Simulation summary

rev-vdW-DF2 predicts that the band of the S-H stretch of SH bonded to Mo (one mode per cell) at the reacting site after the step O-MoCl4* + H2S → O-MoCl3(SH)* + HCl (earlier: MoCl5 binds at O-H and loses Cl as HCl) on α-cristobalite SiO2(101) slab bearing 4.9 single silanols (≡Si-OH) per square nanometer of surface (1.6 nm² supercell) (remark: the product may have lower forms) has a mean length of the stretching bonds of 1.363 Å.

rev-vdW-DF2 gives the band of the Al-O stretch of OH bonded to two Al (2 modes per cell) at the reacting site after the step O-H* + Si(nPr)Cl3 → O-Si(nPr)Cl2* + HCl on hydroxylated α-Al2O3(0001), with 15.3 bridging OH per nm² (1.4 nm² cell) (remark: the product may have lower forms) a mean length of the stretching bonds of 1.814 Å.

r2SCAN+rVV10 gives the band of the antisymmetric La-O stretch of O bonded to three La (one mode per cell) on fluorinated hexagonal La2O3(0001), with 15.0 F per nm² (1.2 nm² cell) (remark: one of several forms of this termination) a mean length of the stretching bonds of 2.340 Å, a Cartesian force constant between the bond's two atoms (along the bond) of 3.9 eV/Å² and a share of the named motion in the band of 69 %.

r2SCAN+rVV10 gives the band of the O-C stretch of CH3 bonded to O (mixed with the C-C stretch of CH2 bonded to C and Si; 3 modes per cell) at the reacting site after the step Si-H* + Si(nPr)(OMe)3 → Si-Si(nPr)(OMe)2* + MeOH on Si(100)-(2×1)-H phase with all dimers doubly occupied as H–Si–Si–H (1.2 nm² supercell) (remark: the product may have lower forms) a mean length of the stretching bonds of 1.421 Å, a Cartesian force constant between the bond's two atoms (along the bond) of 20.5 eV/Å² and a share of the named motion in the band of 52 %.

PBEsol predicts that the band of the O-H stretch of weakly hydrogen-bonded OH bonded to Ga (one mode per cell) at the reacting site after the step O-ZrCl3* + H2O → O-ZrCl2(OH)* + HCl (earlier: ZrCl4 binds at O-H and loses Cl as HCl) on amorphous InGaZnO4 with a surface OH density of 6.9 nm⁻² (1.2 nm² supercell) (remark: one small patch, and a learned potential made the glass; other bonds also changed, which the equation doesn't show; the product may have lower forms) has a mean length of the stretching bonds of 0.987 Å.

PBEsol predicts that the band of the antisymmetric N-H stretch of hydrogen-bonded NH2 bonded to Ru and Si (one mode per cell) at the reacting site after the step Ru(chd)(CO)3 → Ru(chd)(CO)2* + CO (chd = 1,3-cyclohexadiene) on β-Si3N4(0001) (NH2: 6.0 nm⁻², NH: 6.0 nm⁻²) (1.5 nm² supercell) (remark: the product may have lower forms) has a mean length of the stretching bonds of 1.031 Å.

r2SCAN+rVV10 predicts that the band of the symmetric Si-F stretch of F bonded to Si (one mode per cell) at the reacting site before the step F* + SiF3* → SiF4 (earlier: SiF4 dissociates at its bond to F) on bare Ir(111) (1.0 nm² cell) has a mean length of the stretching bonds of 1.593 Å and a Cartesian force constant between the bond's two atoms (along the bond) of 28.8 eV/Å².

r2SCAN+rVV10 predicts that the band of the symmetric Mo-O stretch of O bonded to C and two Mo (mixed with the symmetric Mo-C stretch of C bonded to three Mo, O and W; one mode per cell) at the reacting site after the step W(CO)6 → W(CO)5* + CO* on bare Mo(110) (1.1 nm² cell) (remark: the product may have lower forms) has a mean length of the stretching bonds of 2.151 Å, a Cartesian force constant between the bond's two atoms (along the bond) of 7.1 eV/Å² and a share of the named motion in the band of 54 %.

PBEsol predicts that the band of the antisymmetric C-H stretch of CH3 bonded to Al (2 modes per cell) at the reacting site after the step O-H* + AlMe3 → O-AlMe2* + CH4 on hydroxylated monoclinic HfO2(-111), with 2.3 terminal OH and 2.3 bridging OH per nm² (1.3 nm² cell) (remark: the product may have lower forms) has a mean length of the stretching bonds of 1.105 Å.

r2SCAN+rVV10 gives the band of the Sn-O stretch of O bonded to Mo and two Sn (3 modes per cell) at the reacting site after the step MoO2Cl2 → MoO2Cl* + Cl* on bare rutile-type SnO2(110) (1.3 nm² supercell) (remark: the product may have lower forms) a mean length of the stretching bonds of 2.117 Å and a Cartesian force constant between the bond's two atoms (along the bond) of 6.2 eV/Å².

r2SCAN+rVV10 gives the band of the C-H stretch of CH3 bonded to Ru and Si (the higher in wavenumber of 2 such; 2 modes per cell) at the reacting site before the step SiMe3* → SiMe2* + Me* (earlier: SiMe3(NMe2) dissociates at its bond to NMe2) on pristine Ru(0001) (1.0 nm² supercell) a mean length of the stretching bonds of 1.094 Å and a Cartesian force constant between the bond's two atoms (along the bond) of 30.2 eV/Å².